Computed values

PBEsol predicts that the Mn-decorated (11-21)[1-100] symmetric tilt grain boundary in hcp Ru (1.19 solutes per nm² of boundary) (remark: the same calculation in r2SCAN missed its lab check) has a segregation energy at the most stable site, relative to the most stable site in bulk Ru (negative = bound) of -0.24 eV.